Calculated properties

With HSE06 ΔSCF on r²SCAN geometries, we obtain for Al at the Zr position paired with Y at the Zr position (Al_Zr–Y_Zr) in HfZrO4 (Pc) (polar orthorhombic phase, Hf and Zr in alternate (001) planes, charge 0, atom: Y with 7 O at 2.19 to 2.37 Å, part of the defect) (remark: such values missed their lab check, which had only other elements) a core-level Y 3d binding-energy shift (relative to Y on Hf's site at charge -1) of 0.35 eV.